{"formula": "cubic MgCu4In", "sg": "F-43m", "xc": "r2SCAN", "optical reflectivity R at 450 nm [%]": 67, "optical reflectivity R at 550 nm [%]": 66, "optical reflectivity R at 633 nm [%]": 61, "optical reflectivity R at 650 nm [%]": 58}
{"formula": "In4SnSe8", "sg": "R3m", "xc": "r2SCAN+rVV10", "energy separation between the two highest valence bands [eV]": 0.00}